RPBE//r2SCAN+rVV10 predicts that the reaction Zr* + 4 F* + 3 CH3OH(g) → Zr vacancy + ZrF(OCH3)3(g) + 3 HF(g) at a top Zr atom (originally bonded to 6 F) on β-ZrF4(100) surface (1.54 nm² cell) (remark: r2SCAN+rVV10 missed its lab check on which materials etch) has an overall ΔE per removed atom of 2.14 eV.
RPBE//r2SCAN+rVV10 gives the reaction Al* + 3 F* + 2 Al(CH3)3(g) → 3 AlF(CH3)2(g) at the added Al atom (originally bonded to 5 F) on (01-12) face of α-AlF3 after addition of one AlF3 formula unit (1.92 nm² cell) (remark: r2SCAN+rVV10 missed its lab check on which materials etch) an overall ΔE per removed atom of 1.24 eV.
HSE06-D3(BJ)//r2SCAN+rVV10 gives the etch reaction YF3(s) + HI(g) → YF2I(g) + HF(g) of crystalline YF3 (Pnma) (remark: only r2SCAN+rVV10 has a lab check's verdict) an overall ΔE per removed atom of 4.42 eV.
RPBE//r2SCAN+rVV10 predicts that the etch reaction HfF4(s) + 2 PEt3(g) → HfF4(PEt3)2(g) of crystalline HfF4 (C2/c) (remark: only r2SCAN+rVV10 has a lab check's verdict) has an overall ΔE per removed atom of -0.20 eV.
ωB97M-V//r2SCAN+rVV10 gives the etch reaction ScF3(s) + 2 Hacac(g) → ScF(acac)2(g) + 2 HF(g) of bulk ScF3 (Pm-3m) (remark: only r2SCAN+rVV10 has a lab check's verdict) an overall ΔE per removed atom of 2.46 eV.
rev-vdW-DF2//r2SCAN+rVV10 predicts that the reaction La* + 3 F* + 3 HCOOH(g) → La vacancy + La(HCOO)3(g) + 3 HF(g) at a top La atom (originally bonded to 9 F) on LaF3(0001) slab (1.33 nm² cell) (remark: r2SCAN+rVV10 missed its lab check on which materials etch) has an overall ΔE per removed atom of 5.28 eV.
r2SCAN+rVV10 predicts that the reaction Zn* + 2 H(Me2amd)(g) → Zn vacancy holding 2 H + Zn(Me2amd)2(g) (Me2amd = N,N'-dimethylacetamidinate) at a top Zn atom (originally bonded to 3 O) on bare wurtzite ZnO(10-10) (1.34 nm² cell) (remark: this method missed its lab check on which materials etch) has an overall ΔE per removed atom of 0.13 eV.
rev-vdW-DF2//r2SCAN+rVV10 gives the reaction Al* + 3 F* + 3 SiBr4(g) → Al vacancy + AlBr3(g) + 3 SiFBr3(g) at a top Al atom (originally bonded to 2 O and 2 F) on amorphous Al2O3 with 7.2×10¹⁴ F atoms/cm² (1.11 nm² cell) (remark: r2SCAN+rVV10 missed its lab check on which materials etch; one patch of a glass that a learned potential made; the surface is metastable, as it has a lower form) an overall ΔE per removed atom of 2.05 eV.
rev-vdW-DF2//r2SCAN+rVV10 predicts that the reaction Co* + 4 PF3(g) → Co(PF3)4(g) at the added Co atom (originally bonded to 3 Co) on Co(0001) with an adatom (1.31 nm² cell) (remark: not checked against measurements; a structure isn't fully relaxed) has an overall ΔE per removed atom of -2.24 eV.
ωB97M-V//r2SCAN+rVV10 gives the reaction Zr* + 4 F* + SiBr4(g) → Zr vacancy + ZrF3Br(g) + SiFBr3(g) at a top Zr atom (originally bonded to 6 F) on β-ZrF4(-111) surface (1.80 nm² cell) (remark: r2SCAN+rVV10 missed its lab check on which materials etch) an overall ΔE per removed atom of 2.42 eV.
RPBE//r2SCAN+rVV10 predicts that the etch reaction ZnF2(s) + 2 pyridine(g) → ZnF2(py)2(g) (py = pyridine) of crystalline ZnF2 (P42/mnm) (remark: only r2SCAN+rVV10 has a lab check's verdict) has an overall ΔE per removed atom of 0.01 eV.
HSE06-D3(BJ)//r2SCAN+rVV10 predicts that the reaction Hf* + 4 CF3COOH(g) → Hf vacancy holding 4 H + Hf(CF3COO)4(g) at a top Hf atom (originally bonded to 5 O) on bare amorphous HfO2 (1.19 nm² cell) (remark: r2SCAN+rVV10 missed its lab check on which materials etch; one patch of a glass that a learned potential made) has an overall ΔE per removed atom of -2.85 eV.
ωB97M-V//r2SCAN+rVV10 predicts that the etch reaction LaCl3(s) + 2 Hhfac(g) → LaCl(hfac)2(g) + 2 HCl(g) of crystalline LaCl3 (P63/m) (remark: only r2SCAN+rVV10 has a lab check's verdict) has an overall ΔE per removed atom of 2.62 eV.
ωB97M-V//r2SCAN+rVV10 gives the reaction In* + 3 F* + 2 pyridine(g) → In vacancy + InF3(py)2(g) (py = pyridine) at a top In atom (originally bonded to 6 F) on InF3(01-12) slab (1.17 nm² cell) (remark: not checked against measurements) an overall ΔE per removed atom of 2.10 eV.
RPBE//r2SCAN+rVV10 gives the reaction Rh* + 2 HCOOH(g) → Rh(HCOO)2(g) + H2(g) at the added Rh atom (originally bonded to 3 Rh) on Rh(111) with an adatom (1.55 nm² cell) (remark: not checked against measurements; its electronic state is in doubt; r2SCAN+rVV10's magnetism here may be an artefact) an overall ΔE per removed atom of 1.48 eV.
rev-vdW-DF2//r2SCAN+rVV10 predicts that the reaction Ga* + 3 F* + CH4(g) → GaF2(CH3)(g) + HF(g) at the added Ga atom (originally bonded to 6 F) on GaF3(01-12) plus one GaF3 unit (2.01 nm² cell) (remark: r2SCAN+rVV10 missed its lab check on which materials etch) has an overall ΔE per removed atom of 2.62 eV.
r2SCAN+rVV10 gives the etch reaction SnF4(s) + CH4(g) → SnF3(CH3)(g) + HF(g) of crystalline SnF4 (I4/mmm) an overall ΔE per removed atom of 2.44 eV.
RPBE//r2SCAN+rVV10 gives the etch reaction Cu(s) + CH3COOH(g) → Cu(CH3COO)(g) + 0.5 H2(g) of crystalline Cu (Fm-3m) (remark: only r2SCAN+rVV10 has a lab check's verdict) an overall ΔE per removed atom of 2.42 eV.
rev-vdW-DF2//r2SCAN+rVV10 gives the etch reaction 1/2 In2O3(s) + 3 H(Me2amd)(g) → In(Me2amd)3(g) + 1.5 H2O(g) (Me2amd = N,N'-dimethylacetamidinate) of bulk In2O3 (Ia-3) (remark: only r2SCAN+rVV10 has a lab check's verdict) an overall ΔE per removed atom of 0.94 eV.
RPBE//r2SCAN+rVV10 predicts that the etch reaction BaF2(s) + HI(g) → BaFI(g) + HF(g) of bulk BaF2 (Fm-3m) (remark: only r2SCAN+rVV10 has a lab check's verdict) has an overall ΔE per removed atom of 2.44 eV.
HSE06-D3(BJ)//r2SCAN+rVV10 gives the reaction Ga* + 3 F* + 2 Ga(NMe2)3(g) → Ga vacancy + 3 GaF(NMe2)2(g) at a top Ga atom (originally bonded to 3 F and 2 O) on surface-fluorinated β-Ga2O3(010), 11.6 F nm⁻² (1.37 nm² cell) (remark: r2SCAN+rVV10 missed its lab check on which materials etch; the surface is metastable, as it has a lower form) an overall ΔE per removed atom of 3.66 eV.
ωB97M-V//r2SCAN+rVV10 predicts that the reaction Ni* + 2 Cl* + 2 CH3CN(g) → Ni vacancy + NiCl2(CH3CN)2(g) at a top Ni atom (originally bonded to 5 Cl) on NiCl2(10-14) slab (1.44 nm² cell) (remark: not checked against measurements; another spin state is close in energy) has an overall ΔE per removed atom of 1.89 eV.
ωB97M-V//r2SCAN+rVV10 predicts that the reaction Mg* + 2 Cl* + CH3CN(g) → Mg vacancy + MgCl2(CH3CN)(g) at a top Mg atom (originally bonded to 5 Cl) on MgCl2(10-14) slab (1.56 nm² cell) (remark: not checked against measurements) has an overall ΔE per removed atom of 2.31 eV.
HSE06-D3(BJ)//r2SCAN+rVV10 gives the etch reaction NiF2(s) + CH4(g) → NiF(CH3)(g) + HF(g) of crystalline NiF2 (P42/mnm) (remark: only r2SCAN+rVV10 has a lab check's verdict) an overall ΔE per removed atom of 4.45 eV.